- Al5Mo (space group R-3c, rhombohedral), Mo-on-Al antisite defect, 12-fold Wyckoff position with 3. symmetry: r2SCAN meta-GGA relaxation volume in a 192-site supercell 0.8 Å3
- polar orthorhombic (Pca21) HfO2 with Y on 6.25% of the cation sites, Sc on 6.25% of the cation sites and compensating vacancies on 3.12% of the O sites, stress-free, one quasi-random Hf28Y2Sc2O62 cell, uniform polarization reversal through the tetragonal structure: HSE06 on r2SCAN+rVV10 geometries (remark: not checked against measurements) barrier height for polarization switching 42.1 meV per formula unit
- amorphous ternary oxide containing indium and zinc in a mole ratio of 1 to 3, In atom (with a share of the trapped electrons; neighbours O at 2.12, 2.24, 2.31, 2.33 and 2.33 Å; nearest metal Zn at 2.84 Å; 2.01 Å from the defect) at an O vacancy (charge 0; the missing O was bonded to 3 In and 1 Zn; nearest metals In at 2.0 Å, In at 2.0 Å, In at 2.7 Å, Zn at 2.7 Å and Zn at 2.9 Å): HSE06 ΔSCF on r2SCAN geometries (remark: not checked against measurements; a learned potential made the glass; it may ionize in a larger cell) In 3d core-level shift (CLS) from the mean In binding energy in the pristine film -0.57 eV
- alpha-quartz silica, F substituting for O, M_tot = 0 μ_B at q = +1, M_tot = 1 μ_B at q = 0: HISS (remark: one charge is never the lowest (negative U); from an extrapolated curve; such values missed their lab check) Franck–Condon relaxation energy in charge state 0 after a vertical transition from charge state +1 4.19 eV
- SiH3CH3(a) → SiH2CH3(a) + H(a) on Si-terminated t-MoSi2(112) predosed to a coverage of 14.5 F atoms/nm², 1.24 nm² surface supercell: rev-vdW-DF2 (remark: not checked against measurements; the surface itself rearranges; the layer has a lower arrangement that the search missed; may include a further rebuilding of the surface) ΔE_rxn (species adsorbed separately) 0.01 eV
- Mn at the Σ11 (113)[1-10] symmetric tilt grain boundary in fcc Rh, substituting for Rh 2.3 Å from the boundary plane, one solute atom per 0.84 nm²: r2SCAN meta-GGA (remark: this method missed its lab check) impurity segregation energy with respect to the substitutional position in bulk Rh (negative = attractive) 0.01 eV
- CH on the (111) surface of iridium precovered with 5.8 iodine atoms per nm², 1.03 nm² surface supercell: optB88-vdW//rev-vdW-DF2 (remark: the same calculation in rev-vdW-DF2 missed its lab check on clean surfaces) formation energy referenced to gas-phase CH4 and H2 0.94 eV, ΔE_ads relative to the clean surface (positive = weaker adsorption) 0.45 eV
- the gas-phase reaction AlH(CH3)Br → AlH(CH3) + Br: r2SCAN-D4//PBE0-D3(BJ) (remark: not checked against measurements) reaction enthalpy at 298 K 432.4 kJ/mol